Simulation summary

## Sr2Ag2In in P4/mbm, tetragonal
DFT (PBEsol) results
electronic density of states near the Fermi level (within about 0.2 eV): 0.577 states/eV per atom
modulus of rigidity (Hill average): 12.33 GPa
VRH-averaged elastic modulus E: 33.39 GPa
elastic constant C11: 44.14 GPa
elastic constant C12: 34.52 GPa
elastic constant C13: 35.60 GPa

## RuIrO4 in Cmmm, orthorhombic, (010) surface plane, film thickness 9.5 Å
DFT-LDA results
electronic density of states near the Fermi level (within about 0.2 eV): 0.584 states/eV per atom

## Mg2Au2Ag3 in C2/m, (001) surface, 12.9 Å film
AM05 results
electronic density of states near the Fermi level (within about 0.2 eV): 0.362 states/eV per atom

## RuNiCuAl2 in I4mm
LDA (VWN) results
electronic density of states near the Fermi level (within about 0.2 eV): 0.437 states/eV per atom

## BaPdZn2 in R3m, rhombohedral, (11-20) surface plane, film thickness 6.6 Å
rev-vdW-DF2 results
electronic density of states near the Fermi level (within about 0.2 eV): 0.560 states/eV per atom

## Ti6InSb2 in P-62m, (10-10) surface, 12.5 Å film
DFT (r2SCAN) results
electronic density of states near the Fermi level (within about 0.2 eV): 1.172 states/eV per atom

## ScSbSe, (110) film, about 11 Å thick (on the ordered crystal's own axes), with Y for the outermost Sc
DFT (r2SCAN) results
electronic density of states near the Fermi level (within about 0.2 eV): 0.377 states/eV per atom

## Sr3Mg2Al4 in C2/m
vdW-DF3-opt1 results
electronic density of states near the Fermi level (within about 0.2 eV): 0.591 states/eV per atom

## Ag2SbF8 in C2/m, monoclinic, (100) surface plane, film thickness 10.0 Å
DFT (PBEsol) results
electronic density of states near the Fermi level (within about 0.2 eV): 0.293 states/eV per atom

## AuCu2Sn3 in R-3, rhombohedral, (11-20) surface plane, film thickness 10.9 Å
optB88-vdW results
electronic density of states near the Fermi level (within about 0.2 eV): 0.404 states/eV per atom

## MgIn2Ga2 in P4/mbm, tetragonal, (100) surface plane, film thickness 10.8 Å
DFT (PBEsol) results
electronic density of states near the Fermi level (within about 0.2 eV): 0.408 states/eV per atom

## Pt4CuSn in C2/m, monoclinic, (100) surface plane, film thickness 8.8 Å
BEEF-vdW results
electronic density of states near the Fermi level (within about 0.2 eV): 0.668 states/eV per atom